{"compound": "LiNbSO", "space_group": "C2/m", "method": "SOGGA", "remark": "doubtful: it includes the strain energy of another functional's geometry", "mixing enthalpy with respect to P63/mmc LiNbO2 and P63/mmc LiNbS2 [meV per atom]": 147.9}